Calculated properties

* oxygen interstitial near the heterointerface of an amorphous ZrO₂ film on amorphous Al₂O₃, depth 2.7 Å in a-Al₂O₃ from interface 1, q = +2: 1 Al and 1 O neighbours, q = -2: 2 Al and 1 Zr neighbours: TASK (remark: one site in one model; one charge is only metastable; not converged with the cell's size; its depth differs with its charge; the same calculation in HSE06 missed its lab check) E(0/-1) − EV, with EV of amorphous ZrO₂ -0.04 eV